According to ωB97X-D3(BJ), the transition state for the gas-phase abstraction reaction IrH(PF₃)₄ + NH₂ → Ir(PF₃)₄ + NH₃ (doublet PES) has a Ir-H distance (breaking bond) of 1.67 Å, a Ir-H Mayer bond order (breaking bond) of 0.61, a N-H distance (forming bond) of 1.71 Å and a N-H Mayer bond order (forming bond) of 0.13.